DFT results

[HSE06 hybrid DFT] N_O near the a-Al2O3/a-InGaZnO4 interface, 0.6 Å deep in the a-InGaZnO4 layer measured from interface 2, bonded to 1 Al, 1 Ga and 1 In (remark: one site in one model; a metastable level; the glass itself may hold the carrier; includes a wider rearrangement of the stack; not converged with the cell's size; an unsure charge correction; this method missed its lab check; includes rebonding): charge transition level above the a-InGaZnO4 VBM for +3 → +2, at the fixed geometry of the initial charge state = 3.03 eV, structural relaxation energy after vertical charging, q = +3 to q = +2 = 1.40 eV, charge transition level above the a-InGaZnO4 VBM for +2 → +3, at the fixed geometry of the initial charge state = 0.34 eV, structural relaxation energy after vertical charging, q = +2 to q = +3 = 1.29 eV, configuration coordinate displacement ΔQ for the +3/+2 transition = 5.3 amu^½ Å